Q: What does HSE06 give for Al2SiTe (#33)?
A: The theoretical least direct gap is 1.62 eV and the theoretical band gap with spin-orbit coupling is 1.52 eV.

Q: What does r²SCAN give for Ru5In2Ga9 (#139)?
A: The bulk modulus is 130 GPa.

Task: estimate the r²SCAN result for ZrTa5C5 (C2/m).
Answer: bulk modulus 286 GPa

Task: estimate the r²SCAN result for Y16ZrRu15O48 (P-1) (remark: the magnetic order is undecided).
Answer: largest atomic moment 0.62 μB, magnetisation 0.18 T, size of the spin polarisation at Fermi level 100 % and lead of parallel spins over the best other order 2 meV per magnetic atom

Task: estimate the RPBE result for a (100)-oriented Zr2Ni3 surface (#63) (slab: large).
Answer: adsorption energy of S by RPBE -3.46 eV

Task: estimate the r²SCAN result for ScTa3C4 (#65).
Answer: density 11.66 g/cm³, energy above competing phases -1 meV/atom, cohesive energy 8.10 eV/atom and states at Fermi level 0.26 per eV per atom

Task: estimate the r²SCAN result for a (101)-oriented SrAu10Zn2 surface (#69).
Answer: work function 4.45 eV

Task: estimate the r²SCAN+rVV10 result for β-LiGaO2.
Answer: electron effective mass 0.42 m_e